A Seᵢ[0] center in ZrAg₂Rb₂Se₂Te₂ in C2 (calculated in a cell of 36 atoms) was studied in r2SCAN, where its calculated widest gap near the Fermi level equals 1.842 eV and its calculated gap between filled and empty levels equals 1.842 eV. Within MACE-MPA-0 (machine-learned potential), Ca2Cu4GeAs3 in P-4m2 is found to have a volume of 18.0 Å³ per atom. In substituting for V in TaVO5 in Pnma (1 in 4) was studied in PBEsol+SOC, where its net spin moment of the cell equals 2.003 μB, its largest spin moment on one atom equals 0.458 μB and its largest orbital moment on one atom, in size equals 0.003 μB. A Ta_Nb center (14-fold site) in MoNb₅Ti₂ in I4/mmm (1 out of 20) was studied in r2SCAN+SOC, where its density of states within about 0.4 eV of the Fermi level equals 1.386 states/eV per atom. TaSe₂ (tantalum diselenide) in R3̄m was studied in rVV10, where its bulk modulus equals 40 GPa. Experimentally, TaSe2 (phase not stated) has a bulk modulus of 44 GPa. GeSi₆C in Pmm2 was studied in EV93, where its density of states within about 0.4 eV of the Fermi level equals 0.057 states/eV per atom. the Nb₃CN₂ (110) surface in P2₁ (8.8 Å thick) was studied in TASK, where its density of states within about 0.2 eV of the Fermi level equals 0.383 states/eV per atom. Within r2SCAN, a Si_Al center in D019 yttrium trialuminide (1 out of 18) is found to have a substitution energy of -0.03 eV. Within HSE06, the TiK₂Br₄I₂ (001) surface in C2/m (18.7 Å thick) is found to have a calculated band gap of 2.42 eV. Within LDA, Ti₅Sb in Cmmm is found to have a density of states within about 0.2 eV of the Fermi level of 1.194 states/eV per atom. Within r2SCAN+rVV10, the In₂Cu₃ (0001) surface in P3̄m1 (16.1 Å thick) is found to have a density of states within about 0.2 eV of the Fermi level of 0.333 states/eV per atom. Within PBEsol, an Al_Ge center in Co₃Ti₂Ge in P6₃/mmc (1 out of 6) is found to have a density of states within about 0.4 eV of the Fermi level of 1.167 states/eV per atom.